With DFT (LDA), we obtain for intermetallic Ta3W2Pt5 (P4/mmm) a volume per atom of 15.3 Å^3/atom.